MN15-L predicts that Zr substituting for La in LaPd7 (Fm-3m) (1 in 4) has a DOS within ~0.4 eV of E<sub>F</sub> of 0.897 states/eV per atom.
r2SCAN+SOC predicts that Hf5Ti2C7 (C2/m) has a DOS within ~0.4 eV of E<sub>F</sub> of 0.130 states/eV per atom.
PBEsol+SOC predicts that MnW3Fe2B4 (Amm2) has a DOS within ~0.4 eV of E<sub>F</sub> of 0.613 states/eV per atom, a maximum spin magnetic moment on a single atom of 1.862 μB, a magnitude of the largest atomic orbital magnetic moment of 0.075 μB and a Mn<sub>2</sub>FeB<sub>2</sub>–W<sub>2</sub>FeB<sub>2</sub> mixing energy (P4/mbm endmembers as reference) of 6.305 meV/atom.
GGA-PBEsol predicts that V substituting for Ta (13-fold site) in Ta3Mn (P4/mmm) (1 in 24) has a DOS within ~0.4 eV of E<sub>F</sub> of 0.736 states/eV per atom.
GGA-PBEsol gives a gadolinium substitutional on lanthanum (next to 4 Al and 7 Ga) in La<sub>3</sub>Ga<sub>3</sub>Al (P-1) (1 in every 12 substituted) a DOS within ~0.4 eV of E<sub>F</sub> of 0.660 states/eV per atom, a spin polarisation of the electronic states near the Fermi level of -5.76 %, a total spin magnetic moment of the cell of 7.279 μB and a maximum spin magnetic moment on a single atom of 7.061 μB.
r2SCAN+SOC predicts that Pd<sub>4</sub>CuIn (C2/m) has a DOS within ~0.4 eV of E<sub>F</sub> of 0.481 states/eV per atom.
r²SCAN predicts that Sc<sub>3</sub>Pt<sub>7</sub>Si<sub>4</sub> (P-1) has a DOS within ~0.4 eV of E<sub>F</sub> of 0.412 states/eV per atom.
r2SCAN+rVV10 predicts that a neutral nickel-on-aluminum antisite in Rh<sub>2</sub>NiAl (P4/mmm) (32-atom supercell) has a DOS within ~0.4 eV of E<sub>F</sub> of 0.781 states/eV per atom, a spin polarisation of the electronic states near the Fermi level of -26.58 %, a total spin magnetic moment of the cell of 15.95 μB and a maximum spin magnetic moment on a single atom of 1.053 μB.
HSE gives a neutral scandium vacancy (site 2 of 3) in Sc<sub>5</sub>SiTe<sub>5</sub> (P-1) (33-atom supercell) a DOS within ~0.4 eV of E<sub>F</sub> of 0.086 states/eV per atom.
r2SCAN+SOC gives an yttrium substitutional on lanthanum in La<sub>3</sub>CSb (Pm-3m) (1 in every 24 substituted) a DOS within ~0.4 eV of E<sub>F</sub> of 0.673 states/eV per atom.
optB88-vdW predicts that Nb2TiC3 (C2/m) has a DOS within ~0.4 eV of E<sub>F</sub> of 0.348 states/eV per atom.
r²SCAN gives a neutral Fe vacancy in ZrFe4P2 (P42/mnm) (28-atom cell) a DOS within ~0.4 eV of E<sub>F</sub> of 0.574 states/eV per atom, a spin polarisation of the electronic states near the Fermi level of -36.41 %, a total spin magnetic moment of the cell of 35.59 μB and a maximum spin magnetic moment on a single atom of 2.617 μB.
LDA gives a tungsten substitutional on niobium in NbO (Pm-3m) (with 8.33% tungsten) a DOS within ~0.4 eV of E<sub>F</sub> of 0.454 states/eV per atom.
HSE predicts that Nb<sub>3</sub>WMn<sub>8</sub> (P3m1) has a DOS within ~0.4 eV of E<sub>F</sub> of 0.869 states/eV per atom.
GGA-PBEsol gives an arsenic substitutional on nitrogen (site 5 of 7) in Ti<sub>7</sub>VCN<sub>7</sub> (R3m) (with 14.3% arsenic) a DOS within ~0.4 eV of E<sub>F</sub> of 0.501 states/eV per atom.
r²SCAN gives Y<sub>2</sub>ZnAl<sub>3</sub> (Fmmm) a DOS within ~0.4 eV of E<sub>F</sub> of 0.476 states/eV per atom.
GGA-PBEsol predicts that a neutral germanium vacancy in LaRu<sub>2</sub>GeN (Cmcm) (30-atom supercell) has a DOS within ~0.4 eV of E<sub>F</sub> of 0.628 states/eV per atom.
GGA-PBEsol predicts that γ′-Pt<sub>3</sub>Al has a DOS within ~0.4 eV of E<sub>F</sub> of 0.578 states/eV per atom, a Voigt–Reuss–Hill shear modulus of 107.2 GPa, an E<sub>Hill</sub> of 281.9 GPa, a C11 of 362.5 GPa, a C12 of 200.4 GPa and a C44 of 129.2 GPa.
HSE12 predicts that HfAu6In (C2/m) has a DOS within ~0.4 eV of E<sub>F</sub> of 0.172 states/eV per atom.
LDA gives Ti<sub>3</sub>InN<sub>2</sub> (P6<sub>3</sub>/mmc) a DOS within ~0.4 eV of E<sub>F</sub> of 0.528 states/eV per atom.
rMS-RPBEl gives an arsenic substitutional on silicon in YSi<sub>2</sub> (P6/mmm) (1 in every 24 substituted) a DOS within ~0.4 eV of E<sub>F</sub> of 0.499 states/eV per atom.
r2SCAN+SOC predicts that a neutral Pt vacancy in PtAgF6 (P-31c) (48-atom cell) has a DOS within ~0.4 eV of E<sub>F</sub> of 0.460 states/eV per atom.
BEEF-vdW gives a neutral indium vacancy in Y<sub>4</sub>InSe<sub>3</sub> (I4/mmm) (32-atom supercell) a DOS within ~0.4 eV of E<sub>F</sub> of 0.411 states/eV per atom.
r²SCAN gives a manganese substitutional on iron in YFeIrSi<sub>2</sub> (I-4m2) (1 in every 5 substituted) a DOS within ~0.4 eV of E<sub>F</sub> of 0.433 states/eV per atom, a spin polarisation of the electronic states near the Fermi level of 0.30 %, a total spin magnetic moment of the cell of 2.444 μB and a maximum spin magnetic moment on a single atom of 3.197 μB.